Computed values

Compound  Symmetry  Case  Method  Remark  Result
Hf2TaNbGe2  Immm  (100) surface, 7.6 Å film  HSE03  -  electronic density of states near the Fermi level (within about 0.2 eV) 0.899 states/eV per atom
Pb3Sn3SeTe5 (110) surface  P2/m  11.6 Å film  HISS  -  computed minimum direct band gap 0.689 eV
La2FeAlO6  I4/m  -  r2SCAN  not the ground state  largest local magnetic moment (spin contribution) 4.037 μ_B
Sn3Ge2Se10  C2/m  two-dimensional crystal, 1 layer  HSE06+D3(BJ)  doubtful: it includes the strain energy of another functional's geometry  formation energy from the elements -0.20 eV/atom